Calculated properties

When LiCaCd3InO6 (space group C2, monoclinic) is calculated with HSE, the calculated smallest direct band-gap energy E_g,dir is 2.75 eV and the calculated band-gap energy (incl. SOC) is 2.53 eV.
When Zr5Pt2Cu3In3Sn2 (space group C2, monoclinic) is calculated with HSE, the calculated smallest direct band-gap energy E_g,dir is 0.44 eV and the calculated band-gap energy (incl. SOC) is 0.24 eV.
We ran HSE on perovskite strontium hafnium sulfide and found that its calculated smallest direct band-gap energy E_g,dir is 2.31 eV.
We ran HSE on Sr5Cr2N6 (space group C2/c) and found that its calculated smallest direct band-gap energy E_g,dir is 1.43 eV.